C6H4Br2S3 (P21/c); r2SCAN+rVV10; electrons per atom (filled shells, C 2p): 3.1; electrons per atom (filled shells, H 1s): 0.6; band centre from the valence band top (filled shells, H 1s): -6.13 eV; electrons per atom (filled shells, S 3p): 4.0; band centre from the valence band top (filled shells, S 3p): -3.75 eV; electrons per atom (filled shells, Br 4p): 5.0